DFT results

HCOOH(a) → COOH(a) + H(a) on the Mo(321) surface with a preadsorbed fluorine density of 10.8 atoms/nm², lateral cell area: 1.11 nm² by rev-vdW-DF2 (remark: this method missed its lab check on clean surfaces' barriers; the layer rearranges into a higher form than its reference, and a lower one may exist) => transition-state energy relative to the separately adsorbed products 0.70 eV
the reaction Si2H6* → 2 SiH3* on Si-terminated Mo3Si(110) precovered with 3.7 N(CH3)2 per nm², 1.35 nm² cell by RPBE//rev-vdW-DF2 (remark: the layer rearranges into a higher form than its reference, and a lower one may exist; the search may have missed a lower arrangement of the layer; the top lies below the separated reactants or products) => transition-state energy relative to the separately adsorbed products -0.38 eV, E<sub>TS</sub> relative to the gas-phase reactant -0.05 eV
Langmuir–Hinshelwood step H<sub>2</sub>O* + F* → HF* + OH* on the (111) surface of Rh precovered with 11.9 F per nm², lateral cell area: 1.01 nm² by r²SCAN+rVV10//rev-vdW-DF2 (remark: the same calculation in rev-vdW-DF2 missed its lab check on clean surfaces' barriers; an adsorbed state may be short-lived; the barrier may be too low, as DFT didn't follow the whole path; the slab's lower magnetic state isn't used) => transition-state energy relative to the separately adsorbed products 1.11 eV
SiH* dissociation into H* and Si* on F-covered Ru(0001) (11.8 F atoms nm⁻²), lateral cell area: 1.02 nm² by rev-vdW-DF2 (remark: this method missed its lab check on clean surfaces' barriers; only an estimate, as no saddle converged) => transition-state energy relative to the separately adsorbed products 0.60 eV
H<sub>2</sub>O<sub>2</sub>* → 2 OH* on Cp-precovered Ir(111) (1.9 Cp/nm²), lateral cell area: 1.61 nm² by RPBE//rev-vdW-DF2 (remark: the layer has a lower arrangement that the search missed; the top lies below the separated reactants or products) => transition-state energy relative to the separately adsorbed products 2.32 eV
Si<sub>3</sub>H<sub>8</sub>* → SiH<sub>3</sub>SiH<sub>2</sub>SiH<sub>2</sub>* + H* on the Si-terminated NbSi<sub>2</sub>(10-12) surface with 7.8 CH<sub>3</sub>/nm² preadsorbed, lateral cell area: 1.53 nm² by RPBE//rev-vdW-DF2 (remark: the surface itself rearranges; an adsorbed state may be short-lived; may include a further rebuilding of the surface; getting through the layer probably has a higher barrier) => transition-state energy relative to the separately adsorbed products 0.38 eV
dissociation SiH<sub>2</sub>I<sub>2</sub>* → SiHI<sub>2</sub>* + H* on the mixed Ru/Si-terminated RuSi(110) surface (CsCl structure) precovered with 2.1 tmm per nm², 0.97 nm² cell, tmm: trimethylenemethane by RPBE//rev-vdW-DF2 (remark: the surface itself rearranges; the layer rearranges into a higher form than its reference, and a lower one may exist; the barrier may be too low, as DFT didn't follow the whole path) => transition-state energy relative to the separately adsorbed products 1.22 eV, E<sub>TS</sub> relative to the gas-phase reactant 0.32 eV
reaction SiH2I2* → SiH2I* + I* on Si-terminated IrSi(011) (axes b < a < c) precovered with 4.4 PF3 per nm², lateral cell area: 1.57 nm² by optB88-vdW//rev-vdW-DF2 (remark: the same calculation in rev-vdW-DF2 missed its lab check on clean surfaces' barriers; an adsorbed state may be short-lived) => transition-state energy relative to the separately adsorbed products 1.54 eV
surface reaction Si<sub>2</sub>H<sub>6</sub>* → SiH<sub>3</sub>SiH<sub>2</sub>* + H* on silicon-terminated tetragonal MoSi<sub>2</sub>(112) precovered with 1.8 C<sub>6</sub>H<sub>6</sub>/nm², lateral cell area: 1.65 nm² by r²SCAN+rVV10//rev-vdW-DF2 (remark: the same calculation in rev-vdW-DF2 missed its lab check on clean surfaces' barriers; an adsorbed state may be short-lived; DFT didn't follow the whole path) => transition-state energy relative to the separately adsorbed products 1.19 eV